## BaMg₉Ga₃ [C2/m]
DFT (r2SCAN) results
states at the Fermi level: 0.35 per eV per atom

## Ra2GdNbO6 [Fm-3m]
DFT (r2SCAN) results
formation energy: -3.29 eV/atom

## manganese(II) borohydride (Mn(BH₄)₂) [P-4n2]
DFT (r2SCAN) results
mean spins with what they induce (Mn): 4.95 μB

## Pb₂GeSbS₅ [Cmc2₁]
r2SCAN+rVV10 results
field gradient Vzz (Ge): -5.36 ×10²¹ V/m²
field gradient's asymmetry (Ge): 0.24
quadrupole coupling size (Ge): 25.4 MHz
highest NQR line (Ge): 4.21 MHz
field gradient Vzz (Sb): -15.1 ×10²¹ V/m²
field gradient's asymmetry (Sb): 0.56

## BaPdO2 [Cmcm]
r2SCAN shifted to the HSE06 gap results
onset of direct absorption at 1 per μm: 3.90 eV
calculated onset above band gap: 0.49 eV
onset of direct absorption at 10 per μm: 4.09 eV
direct absorption at 589 nm: 0.00 per μm
efficiency of an ideal solar cell 0.5 μm thick by direct absorption: 0.1 %

## MnFePd₄ [Cmmm]
r2SCAN with spin–orbit coupling results
magnetic anisotropy constant: 0.31 MJ/m³
magnetic anisotropy energy: 0.083 meV per magnetic atom

## BaIr2Cu [R3m]
DFT (r2SCAN) results
field gradient Vzz (Ba): -18.8 ×10²¹ V/m²
field gradient's asymmetry (Ba): 0.00
quadrupole coupling size (Ba): 107 MHz
highest NQR line (Ba): 53.6 MHz
field gradient Vzz (Cu): 5.49 ×10²¹ V/m²
field gradient's asymmetry (Cu): 0.00

## CaLaMgAg [F-43m]
DFT (r2SCAN) results
unscreened plasma energy of free electrons: 3.22 eV
lowest plasmon: 10.11 eV
plasmonic quality −ε1/ε2 at 633 nm: 0.29
sunlight absorbed by an opaque piece: 42 %
daylight through a 10 nm film: 38 %
mean interband ε2 from 800 to 2500 nm: 26